Simulation summary

formula & system & functional & remark & result \\
\hline
an isolated pair of neutral Cr and Cu atoms & lowest electronic state found, spin-unrestricted & scalar-relativistic LDA & unlike r2SCAN's & net number of unpaired spins (0.9 Å apart) 1 \\
isolated Br⁰–Ta⁰ atom pair & unrestricted formalism, lowest electronic state obtained & scalar-relativistic CCSD(T) & less sure, as one determinant describes the pair poorly; unlike r2SCAN's & net number of unpaired spins (1.8 Å apart) 2; net number of unpaired spins (2 Å apart) 2; net number of unpaired spins (2.2 Å apart) 2 \\
isolated Rh⁰–Re⁰ atom pair & unrestricted formalism, lowest electronic state obtained & scalar-relativistic CCSD(T) & unlike r2SCAN's & net number of unpaired spins (1.8 Å apart) 2 \\
isolated He⁰–Ru⁰ atom pair & unrestricted formalism, lowest electronic state obtained & scalar-relativistic r²SCAN & - & net number of unpaired spins (1.4 Å apart) 2; net number of unpaired spins (1.5 Å apart) 2; net number of unpaired spins (1.6 Å apart) 2; net number of unpaired spins (1.8 Å apart) 4; net number of unpaired spins (2 Å apart) 4; net number of unpaired spins (2.2 Å apart) 4 \\
isolated C⁰–F⁰ atom pair & unrestricted formalism, lowest electronic state obtained & scalar-relativistic Hartree-Fock & unlike r2SCAN's & net number of unpaired spins (0.125 Å apart) 3; net number of unpaired spins (0.35 Å apart) 3 \\
isolated Ca⁰–Tl⁰ atom pair & unrestricted formalism, lowest electronic state obtained & scalar-relativistic CCSD(T) & unlike r2SCAN's & net number of unpaired spins (0.5 Å apart) 1; net number of unpaired spins (2.6 Å apart) 1 \\
isolated Be⁰–Au⁰ atom pair & unrestricted formalism, lowest electronic state obtained & scalar-relativistic Hartree-Fock & unlike r2SCAN's & net number of unpaired spins (0.3 Å apart) 3 \\
isolated Kr⁰–Ag⁰ atom pair & unrestricted formalism, lowest electronic state obtained & scalar-relativistic r²SCAN & spin-contaminated, so the true ground state's may differ & net number of unpaired spins (0.4 Å apart) 1 \\
isolated C⁰–Ta⁰ atom pair & unrestricted formalism, lowest electronic state obtained & scalar-relativistic Hartree-Fock & unlike r2SCAN's & net number of unpaired spins (0.45 Å apart) 3; net number of unpaired spins (0.5 Å apart) 3 \\
an isolated pair of neutral Cs and Bi atoms & lowest electronic state found, spin-unrestricted & scalar-relativistic Hartree-Fock & unlike r2SCAN's & net number of unpaired spins (0.7 Å apart) 4; net number of unpaired spins (0.8 Å apart) 6; net number of unpaired spins (2.6 Å apart) 2 \\
isolated Re⁰–Pt⁰ atom pair & unrestricted formalism, lowest electronic state obtained & scalar-relativistic r²SCAN & - & net number of unpaired spins (1 Å apart) 5; net number of unpaired spins (1.1 Å apart) 5; net number of unpaired spins (1.2 Å apart) 3; net number of unpaired spins (1.3 Å apart) 3; net number of unpaired spins (1.4 Å apart) 1; net number of unpaired spins (1.5 Å apart) 1 \\
an isolated pair of neutral Fe and Sn atoms & lowest electronic state found, spin-unrestricted & scalar-relativistic PBE0 & unlike r2SCAN's & net number of unpaired spins (0.3 Å apart) 2; net number of unpaired spins (0.5 Å apart) 0.00; net number of unpaired spins (0.7 Å apart) 0.00; net number of unpaired spins (1.2 Å apart) 2 \\
isolated Ta⁰–Ir⁰ atom pair & unrestricted formalism, lowest electronic state obtained & scalar-relativistic ωB97M-V & unlike r2SCAN's & net number of unpaired spins (0.45 Å apart) 0.00 \\
an isolated pair of neutral V and W atoms & lowest electronic state found, spin-unrestricted & scalar-relativistic r²SCAN & - & net number of unpaired spins (1.3 Å apart) 1; net number of unpaired spins (1.4 Å apart) 1; net number of unpaired spins (1.5 Å apart) 1; net number of unpaired spins (1.6 Å apart) 1 \\
isolated Ni⁰–Y⁰ atom pair & unrestricted formalism, lowest electronic state obtained & scalar-relativistic r²SCAN & spin-contaminated, so the true ground state's may differ & net number of unpaired spins (1.4 Å apart) 1 \\
isolated Se⁰–Rh⁰ atom pair & unrestricted formalism, lowest electronic state obtained & scalar-relativistic r²SCAN & spin-contaminated, so the true ground state's may differ & net number of unpaired spins (0.3 Å apart) 1 \\
isolated Fe⁰–Sr⁰ atom pair & unrestricted formalism, lowest electronic state obtained & scalar-relativistic Hartree-Fock & unlike r2SCAN's & net number of unpaired spins (0.35 Å apart) 4; net number of unpaired spins (0.5 Å apart) 0.00; net number of unpaired spins (0.8 Å apart) 2; net number of unpaired spins (1.2 Å apart) 2; net number of unpaired spins (1.3 Å apart) 2; net number of unpaired spins (1.4 Å apart) 2 \\
isolated O⁰–Se⁰ atom pair & unrestricted formalism, lowest electronic state obtained & scalar-relativistic Hartree-Fock & unlike r2SCAN's & net number of unpaired spins (0.15 Å apart) 2; net number of unpaired spins (0.2 Å apart) 2; net number of unpaired spins (0.25 Å apart) 2; net number of unpaired spins (0.5 Å apart) 2 \\
isolated S⁰–Pd⁰ atom pair & unrestricted formalism, lowest electronic state obtained & scalar-relativistic MP2 & unlike r2SCAN's & net number of unpaired spins (0.9 Å apart) 0.00 \\
isolated Cl⁰–Zr⁰ atom pair & unrestricted formalism, lowest electronic state obtained & scalar-relativistic Hartree-Fock & unlike r2SCAN's & net number of unpaired spins (0.25 Å apart) 3; net number of unpaired spins (0.35 Å apart) 3; net number of unpaired spins (1 Å apart) 5; net number of unpaired spins (1.1 Å apart) 5; net number of unpaired spins (1.2 Å apart) 5; net number of unpaired spins (2 Å apart) 1 \\
isolated Co⁰–Ba⁰ atom pair & unrestricted formalism, lowest electronic state obtained & scalar-relativistic r²SCAN & - & net number of unpaired spins (0.8 Å apart) 1; net number of unpaired spins (0.9 Å apart) 1; net number of unpaired spins (1 Å apart) 1; net number of unpaired spins (1.1 Å apart) 1; net number of unpaired spins (1.2 Å apart) 1; net number of unpaired spins (1.3 Å apart) 1 \\
isolated Mn⁰–Ag⁰ atom pair & unrestricted formalism, lowest electronic state obtained & scalar-relativistic r²SCAN & - & net number of unpaired spins (2 Å apart) 6; net number of unpaired spins (2.2 Å apart) 6; net number of unpaired spins (2.4 Å apart) 6 \\
isolated Cl⁰–Ir⁰ atom pair & unrestricted formalism, lowest electronic state obtained & scalar-relativistic r²SCAN & - & net number of unpaired spins (0.3 Å apart) 0.00; net number of unpaired spins (0.35 Å apart) 0.00; net number of unpaired spins (0.4 Å apart) 0.00; net number of unpaired spins (0.45 Å apart) 0.00; net number of unpaired spins (0.5 Å apart) 0.00; net number of unpaired spins (0.6 Å apart) 0.00 \\
an isolated pair of neutral Y and In atoms & lowest electronic state found, spin-unrestricted & scalar-relativistic Hartree-Fock & unlike r2SCAN's & net number of unpaired spins (0.4 Å apart) 4; net number of unpaired spins (0.45 Å apart) 4; net number of unpaired spins (0.5 Å apart) 6; net number of unpaired spins (1 Å apart) 4; net number of unpaired spins (1.1 Å apart) 4; net number of unpaired spins (1.2 Å apart) 4 \\